Simulation summary

[r²SCAN] monoclinic RaCoN₃(010) surface in C2/m, 6.7-Å-thick slab: work function = 2.39 eV
[PBEsol] ScNiSn in Pnma, (100) surface, 9.9 Å film (remark: doubtful: this method may have relaxed the cell to another structure than the given one): work function = 4.33 eV
[r2SCAN+SOC] HfIrAl2 in Cmcm, (010) surface, 14.3 Å film: work function = 3.64 eV
[r2SCAN+SOC] trigonal Nb₂CN(112̄0) surface in P3m1, 6.2-Å-thick slab: work function = 3.73 eV
[r²SCAN] rhombohedral Co₄Cu₃(112̄0) surface in R3̄m, 6.2-Å-thick slab: work function = 4.44 eV
[PBEsol] triclinic CrAu₈Ag₂(010) surface in P1̄, 9.8-Å-thick slab (remark: not the ground state): work function = 4.98 eV
[r2SCAN+D3(BJ)-ATM+SOC] cubic Mg₆In₂N(111) surface in Fm3̄m, 15.3-Å-thick slab: work function = 3.96 eV
[LDA] monoclinic SrCaAg(110) surface in C2/m, 8.1-Å-thick slab: work function = 1.65 eV
[r2SCAN+rVV10] cubic MgRuCoGe(110) surface in F4̄3m, 14.6-Å-thick slab: work function = 4.31 eV
[HSE06] Y₄RuCu₃, (110)-oriented film, thickness ~7 Å, Mn replacing the outermost Cu atoms: work function = 3.62 eV
[rev-vdW-DF2] Sc4Pd2Al in R-3m, (0001) surface, 7.3 Å film: work function = 2.89 eV
[HSE06] orthorhombic YGe₃(110) surface in Cmcm, 7.8-Å-thick slab: work function = 3.19 eV
[HSE06] BaGa₂Al₄, (110)-oriented film, thickness ≈ 9 Å, indices referred to the ordered cell, In substituted for the outermost Ga: work function = 3.86 eV
[PBEsol] orthorhombic CaIn₂SnBi₂(110) surface in Pmc2₁, 8.6-Å-thick slab: work function = 3.57 eV
[PBEsol+D3(BJ)] tetragonal LaAu₂GaSi(100) surface in P4/nmm, 10.8-Å-thick slab: work function = 4.11 eV
[TM] cubic CuAlGe(110) surface in F4̄3m, 10.1-Å-thick slab: work function = 4.61 eV
[HSE06] tetragonal PdAg₈(110) surface in I4/mmm, 12.1-Å-thick slab: work function = 4.15 eV
[HSE12s] tetragonal SrNiGa₃(100) surface in I4mm, 10.7-Å-thick slab: work function = 3.76 eV
[PBEsol] ZrWCoSi2 in I-4m2, (100) surface, 3.7 Å film: work function = 4.32 eV
[HSE12s] rhombohedral YRh₂PdGa₄(112̄0) surface in R3̄m, 10.5-Å-thick slab: work function = 4.42 eV
[TM] monoclinic SnSeTe(110) surface in C2/m, 11.4-Å-thick slab: work function = 4.68 eV
[LDA] orthorhombic Ca₂Ni(001) surface in Cmcm, 9.9-Å-thick slab: work function = 2.62 eV
[r²SCAN] cubic V₂MoMn(110) surface in Fm3̄m, 10.4-Å-thick slab: work function = 4.65 eV
[LDA] V11Mo in Immm, (001) surface, 6.3 Å film: work function = 5.19 eV